Q: What does r²SCAN+rVV10 give for C18H14ClNO2 (P21)?
A: The average atomic basin volume of carbon from Bader analysis is 10.0 Å³, the average atomic basin volume of hydrogen from Bader analysis is 6.2 Å³, the average atomic basin volume of oxygen from Bader analysis is 15.7 Å³, the average atomic basin volume of nitrogen from Bader analysis is 23.3 Å³ and the average atomic basin volume of chlorine from Bader analysis is 31.4 Å³.

Task: estimate the DFT-r2SCAN result for SrNi2RhGa4 (No. 166).
Answer: average atomic basin volume of strontium from Bader analysis 20.6 Å³, average atomic basin volume of nickel from Bader analysis 15.0 Å³, average atomic basin volume of rhodium from Bader analysis 16.1 Å³ and average atomic basin volume of gallium from Bader analysis 17.6 Å³

Q: What does DFT-r2SCAN give for YNb2Ga2 (No. 139)?
A: The average atomic basin volume of yttrium from Bader analysis is 16.1 Å³, the average atomic basin volume of niobium from Bader analysis is 19.1 Å³ and the average atomic basin volume of gallium from Bader analysis is 21.9 Å³.

Q: What does r²SCAN+rVV10 give for KPbBiSe3 (No. 11)?
A: The average atomic basin volume of potassium from Bader analysis is 21.1 Å³, the average atomic basin volume of lead from Bader analysis is 27.1 Å³, the average atomic basin volume of bismuth from Bader analysis is 24.0 Å³ and the average atomic basin volume of selenium from Bader analysis is 35.5 Å³.